Within PET-OMat-S+D3(BJ) (machine-learned potential), 1T-VCl2 [P-3m1] (remark: not the ground state) is found to have a C44 of 4.86 GPa and a Voigt-Reuss-Hill Poisson ratio ν_VRH of 0.226.